With LDA+SOC, we obtain for the CoPdNi (100) surface [C2/m] (5.3 Å slab) a DOS near EF (about ±0.2 eV) of 1.271 states/eV per atom, a maximum local spin moment of 1.790 μ_B and a largest magnitude of the atomic orbital moment μL of 0.086 μ_B.
Calculations on the FePd₃Cu (100) surface [Cmcm] (7.8 Å slab) with r2SCAN (remark: doubtful) yield a DOS near EF (about ±0.2 eV) of 0.556 states/eV per atom and a spin polarization P close to the Fermi level of -43.25 %.
Calculations on a film with its surfaces parallel to the (10-11) planes of SrZn₂ (thickness ≈ 14 Å, Ba substituted for the outermost Sr) with PBEsol yield a DOS near EF (about ±0.2 eV) of 0.953 states/eV per atom.
Calculations on a film with its surfaces parallel to the (100) planes of La₂ScGe₂ (thickness: approx. 8 Å, indexing: ordered cell) with optB88-vdW yield a DOS near EF (about ±0.2 eV) of 1.202 states/eV per atom.
With r2SCAN+SOC, we obtain for the Pt₅Sn (100) surface [Cmmm] (10.0 Å slab) a DOS near EF (about ±0.2 eV) of 0.754 states/eV per atom.
With vdW-DF-cx, we obtain for the marcasite-type platinum dibismuthide (110) surface (8.6 Å slab) (remark: doubtful) a DOS near EF (about ±0.2 eV) of 0.492 states/eV per atom.
Calculations on the Ba₈Ca (100) surface [I4/mmm] (19.1 Å slab) with r2SCAN+rVV10 yield a DOS near EF (about ±0.2 eV) of 1.715 states/eV per atom.
With r2SCAN, we obtain for a film with its surfaces parallel to the (100) planes of SrInP (thickness t ≈ 7 Å (ordered-cell indices), Ca substitution at the outermost Sr sites) (remark: doubtful) a DOS near EF (about ±0.2 eV) of 0.325 states/eV per atom.